Computed values

Sn₂ZrS₄Te₂ (P3m1) / rVV10 / bulk modulus: 33 GPa
PtCuZn4 (C2/m) / DFT (PBEsol) / bulk modulus: 144 GPa
Si₃Sb₄ (Fd3̄m) / PET-MAD-S 1.6 (machine-learned potential) / bulk modulus: 59 GPa
W₂CSi (Pmn2₁) / DFT (PBEsol) / bulk modulus: 258 GPa
Ti₄Cr (I4/m) / DFT (PBEsol) / bulk modulus: 126 GPa
Ta₃V₂ (I4/mmm) / PET-OMat-S (machine-learned potential) / bulk modulus: 174 GPa
KGeP (R3m) / SG4 / bulk modulus: 40 GPa
BaScAgTeSe₂ (Cmc2₁) / DFT (PBEsol) / bulk modulus: 48 GPa